Simulation summary

compound	case	method	calculated maximum bandgap in the neighbourhood of the Fermi energy [eV]	calculated HOMO-LUMO energy gap ΔE_HL [eV]	expt.
chalcopyrite GaAgS2	Bi at the Ag position (Bi(Ag)), substituted fraction x = 1/8	HSE	1.324	0.514	undoped GaAgS2 (I-42d): band gap 2.7 eV